Calculated properties

crystal	system	method	remark	result
low-cristobalite SiO2(101) carrying 4.9 single (Q³) SiOH groups per 100 Å²	reaction O-Sn(iPr)(NMe2)2* + H2O → O-Sn(iPr)(NMe2)(OH)* + HNMe2 (co-reactant's ligand exchange; following O-H* + Sn(iPr)(NMe2)3 → O-Sn(iPr)(NMe2)2* + HNMe2; the grafted Sn is bonded to one O of the surface), cell area 1.63 nm²	HSE06-D3(BJ)//r2SCAN+rVV10	r2SCAN+rVV10 missed its lab check on barriers	activation barrier (from the adsorbed state) 0.23 eV; transition-state energy (relative to the separated reactants) -0.45 eV; reverse barrier (from the adsorbed products) 0.22 eV; overall barrier (largest rise from any state to a later one, desorption included) 0.59 eV
Ge(110) with a single hydrogen atom chemisorbed on each first-layer germanium atom	etch step (*Ge)(*GeH)2GeH + HBr(g) → (*GeH)2GeHBr + *GeH (HBr breaking the Ge-Ge back bond), cell area 1.36 nm²	HSE06-D3(BJ)//r2SCAN+rVV10 with a ωB97M-V cluster correction	r2SCAN+rVV10 missed its lab check on barriers	activation barrier (from the adsorbed state) 2.28 eV; transition-state energy (relative to the separated reactants) 2.14 eV; reverse barrier 2.37 eV; overall barrier (largest rise from any state to a later one) 2.28 eV
NH2/NH-terminated β-Si3N4(10-10) (4.5 NH2/nm², 4.5 NH/nm²)	etch step (*N)3SiF + HCl(g) → (*N)2SiClF + *NH (HCl breaking the Si-N back bond), cell area 1.32 nm²	HSE06-D3(BJ)//r2SCAN+rVV10 with a CCSD(T) cluster correction	r2SCAN+rVV10 missed its lab check on barriers; a higher saddle may lie on the way; a proton is already shared or passed in the adsorbed state	activation barrier (from the adsorbed state) 2.29 eV